In the lab, Si (phase not stated) shows an electron mass of 0.19 m_e (lowest value of the anisotropic mass). Within r2SCAN, without spin-orbit coupling, over all directions, Si in Imma is found to have an effective mass of electrons of 0.32 m_0.
hexagonal ordered MgHf₀.₅Zr₁.₅N₃ in #194 was studied in r2SCAN (remark: only rough, in a semimetal), where its intermediate-to-maximum principal plasma frequency ratio equals 1.
Within r2SCAN+rVV10, cubic Ru₃Sn₄Sb₃ in #229 is found to have a ρ of 9.26 g/cm^3, an E_coh per atom of 4.47 eV/atom and a density of states at the Fermi level of 0.029 per eV per atom.
The (0001) face of trigonal ordered Mg₀.₅Zn₀.₅PS₃ in #163 was studied in r2SCAN+rVV10, where its VBM depth below vacuum equals 6.6 eV.
Within r2SCAN+rVV10, rhombohedral RbTlSe in #160 is found to have a net magnetization of 0.0 Bohr magnetons per atom.
Within r2SCAN, orthorhombic KBaBiUO₇ in #40 is found to have a κL along the highest-κ direction at 300 K (r2SCAN, BTE) of 3.04 W/(m·K).
The (100) surface of rock-salt GaTe in Fm-3m was studied in r2SCAN+rVV10, where its E_surf equals 0.4 J/m^2.
The (230) face of orthorhombic Be₃MoN₄ in #31 was studied in r2SCAN, where its E_surf equals 1.1 J/m^2.
Within r2SCAN+rVV10, the (010) face of orthorhombic BaHgGeSe₄ in #40 is found to have an E_surf of 0.5 J/m^2.
Within r2SCAN, the (510) face of orthorhombic SnSi₂N₂ in #36 is found to have an E_surf of 1.5 J/m^2.
Within Boltzmann equation in PET-MAD, on a structure that the potential relaxed and DFT didn't, HgS in F-43m (temperature: 300) is found to have a mode-averaged relative phonon linewidth ⟨Γ/ω⟩ (MLFF + BTE, 300 K) of 12.68 %.
Tl5VO5 in P1 was studied in HSE06, where its computed band gap equals 2.0 eV.
Within r2SCAN, the (221) surface of Nb6PtAl in Pm-3 is found to have an electron work function of 3.9 eV.
Within r2SCAN, monoclinic Bi₆TeO₁₂ in #12 is found to have a V/N of 19 A^3/atom.
Within r2SCAN, the (001) face of monoclinic BaAl₄Se₇ in #7 (remark: perhaps lowered by a distortion) is found to have an E_surf of 0.4 J/m^2.
cubic ordered Ta₀.₅Nb₀.₅Re in #225 was studied in r2SCAN, where its enthalpy of formation equals -0.4 eV/atom.
hexagonal TlBi in #187 was studied in r2SCAN+rVV10, where its V/N equals 31 A^3/atom.
The (110) face of tetragonal Nb₅SiSb₂ in #140 was studied in r2SCAN+rVV10, where its electron work function equals 4.4 eV.
Within r2SCAN+rVV10, orthorhombic TiTe₅ in #63 is found to have a width of the hyperbolic energy window of 0.00 eV, a C*ab of 2, a L* of 73, an a* value of -1, a b* of 2 and a total solar absorptance of a smooth, flat surface of 50 %.
rhombohedral Ba₆SrYb₂Al₆O₁₈ in #166 (temperature: 600) was studied in r2SCAN, where its lattice thermal conductivity along [001] at 600 K obtained by solving the BTE with r2SCAN force constants equals 0.81 W/(m·K).
When Li2Te (Fm-3m) is measured, the density is 3.39 g/cm³ (fluorite, X-ray). antifluorite lithium telluride was studied in HSE06, where its computed Eg^dir equals 4.04 eV, its computed Eg (with SOC) equals 2.89 eV, its ρ equals 3.45 g/cm^3 and its decomposition energy ΔEd (compound minus competing phases) equals -241 meV atom⁻¹.
cubic PaCoSn in #216 (temperature: 300) was studied in r2SCAN, where its lattice thermal conductivity along [001] at 300 K obtained by solving the BTE with r2SCAN force constants equals 14.11 W/(m·K).
trigonal Fe₂OsTe₆ in #162 was studied in HSE06, where its computed band gap equals 0.5 eV.
Within r2SCAN+rVV10, Pb3GeTe4 in I-43m is found to have a lowest optical phonon frequency of 24 cm⁻¹ and a highest zone-centre vibrational frequency including the LO shift of 150 cm⁻¹.
The (110) face of orthorhombic LiY₂Mg₂AlB₁₂ in #26 was studied in r2SCAN, where its E_surf equals 2.0 J/m^2.
Within G₀W₀@r2SCAN, orthorhombic Y₃SbTe₂ in #71 (start: r²SCAN) is found to have a G0W0 quasiparticle lifetime of electrons 2 eV above the Fermi level of 3.8 fs, an inelastic mean free path of electrons at 2 eV from one-shot GW of 1.5 nm, a hot-hole lifetime at 2 eV (G0W0) of 15.0 fs, a G0W0 hole inelastic mean free path at 2 eV of 5.4 nm and an inelastic mean free path of electrons at 5 eV from one-shot GW of 0.7 nm.
rhombohedral CsSc₂SbO₆ in #148 was studied in a fit to the RPA's screening (on r2SCAN's bands), where its inverse screening radius equals 1.29 Å⁻¹.
chalcopyrite Ga₀.₅Al₀.₅P was studied in r2SCAN, where its enthalpy of formation equals -0.6 eV/atom.
Within r2SCAN+rVV10, trigonal ZnBe₂Se₃ in #156 (temperature: 300, grain: 20) is found to have a lattice thermal conductivity along [001] at 300 K obtained by solving the BTE with r2SCAN force constants of 16.92 W/(m·K).
cubic Zn₃NF₃ in #221 was studied in DD-r2SCANH with spin-orbit coupling, where its DD-r2SCANH minimum direct gap minus fundamental gap equals 1.55 eV.
Within DD-r2SCANH with spin-orbit coupling, monoclinic KAsTeS in #9 is found to have a DD-r2SCANH minimum direct gap minus fundamental gap of 0.00 eV.
β-PrZnPO was studied in r2SCAN, where its shear modulus μ equals 56 GPa and its Young's modulus equals 141 GPa.